PET-OMAD-S (machine-learned potential) gives MgSSeZn [P4̄m2] (+2% biaxial strain parallel to (001)) an energy difference ΔE with respect to the unstrained lattice of 3.360 meV atom⁻¹ and a direction-averaged in-plane stress σ_ip (positive for tension) of 1.187 GPa.

r²SCAN gives PtTa [Cmcm] (-3% biaxial strain parallel to (010)) (remark: doubtful) an energy difference ΔE with respect to the unstrained lattice of 39.69 meV atom⁻¹.

CHGNet 0.3.0 (machine-learned potential) gives RuO2 [P42/mnm] (+1.5% uniaxial strain along [100], other dimensions held) an energy difference ΔE with respect to the unstrained lattice of 1.291 meV atom⁻¹ and a uniaxial stress σ (positive in tension) of 2.599 GPa.

r²SCAN predicts that MgSe₂Zn [R3m] (+1.5% biaxial strain parallel to (0001)) has an energy difference ΔE with respect to the unstrained lattice of 3.655 meV atom⁻¹ and a direction-averaged in-plane stress σ_ip (positive for tension) of 1.604 GPa.

PET-OMat-S (machine-learned potential) predicts that lithium fluoride (-1.6% biaxial strain parallel to (110)) has an energy difference ΔE with respect to the unstrained lattice of 1.858 meV atom⁻¹ and a direction-averaged in-plane stress σ_ip (positive for tension) of -2.312 GPa.

r2SCAN+D3(BJ)-ATM gives zinc(II) sulfide [P6₃mc] ([11̄00] axis strained uniaxially by -0.5%) an energy difference ΔE with respect to the unstrained lattice of 0.153 meV atom⁻¹ and a uniaxial stress σ (positive in tension) of -0.511 GPa.

GGA-PBEsol gives AsGaIn₃P₃ [Cm] (-2.4% biaxial strain parallel to (001)) an energy difference ΔE with respect to the unstrained lattice of 10.28 meV atom⁻¹ and a direction-averaged in-plane stress σ_ip (positive for tension) of -2.842 GPa.

MACE-MPA-0 (machine-learned potential) gives Cl₆InSeTl [I4̄] (-2.4% strain along [001], no Poisson relaxation) an energy difference ΔE with respect to the unstrained lattice of 0.782 meV atom⁻¹ and a uniaxial stress σ (positive in tension) of -0.367 GPa.

AM05 gives delafossite copper(I) aluminate [R3̄m] ([112̄0] axis strained uniaxially by +0.8%) an energy difference ΔE with respect to the unstrained lattice of 0.551 meV atom⁻¹ and a uniaxial stress σ (positive in tension) of 2.183 GPa.

GGA-PBEsol gives anatase (titania) (+2% (100) biaxial strain, out-of-plane dimension fixed) an energy difference ΔE with respect to the unstrained lattice of 10.60 meV atom⁻¹ and a direction-averaged in-plane stress σ_ip (positive for tension) of 7.564 GPa.

r2SCAN+D4 predicts that Bi₂BrISe₂ [Pm] ([001] axis strained uniaxially by +2.4%) has an energy difference ΔE with respect to the unstrained lattice of 1.858 meV atom⁻¹ and a uniaxial stress σ (positive in tension) of 0.733 GPa.

PET-MAD-S 1.6 (machine-learned potential) gives B₂BaMgS₆Sr [Cm] (+2% (100) biaxial strain, out-of-plane dimension fixed) an energy difference ΔE with respect to the unstrained lattice of 6.569 meV atom⁻¹ and a direction-averaged in-plane stress σ_ip (positive for tension) of 2.275 GPa.